HSE06 hybrid DFT gives an iridium interstitial defect (Ir_i) in 4H-SiC (4H polytype, charge 0, spin 1/2, about C1 symmetry, nucleus: Si with 3 C at 1.81 to 2.03 Å and 1 Ir at 2.14 Å, 2.87 Å from the atom with the most spin) (remark: the isotropic part lacks core polarization) an eigenvalue of A(²⁹Si) closest to zero of -63.6 MHz, a ²⁹Si A-tensor principal component of second-largest magnitude of -65.2 MHz and a ²⁹Si principal hyperfine coupling constant of largest magnitude of -76.6 MHz.
HSE06 hybrid DFT gives a bismuth-vacancy complex (V_Si–Bi_Si) in diamond cubic Si (charge -1, spin 1, about C3v symmetry, nucleus: Si with 4 Si at 2.36 to 2.37 Å, 2.36 Å from the atom with the most spin, mean of 6 alike) (remark: the isotropic part lacks core polarization) an eigenvalue of A(²⁹Si) closest to zero of -3.00 MHz, a ²⁹Si A-tensor principal component of second-largest magnitude of -3.60 MHz and a ²⁹Si principal hyperfine coupling constant of largest magnitude of -9.21 MHz.